Computed values

hybrid DFT (HSE06) run on Ir4Co6NiPtAl4 (space group Fmmm) (remark: doubtful: it includes the strain energy of another functional's geometry) finished: E_mix (ref. Ir2Co3NiAl2 and Ir2Co3PtAl2, both Pmmm) = 4.834 meV atom⁻¹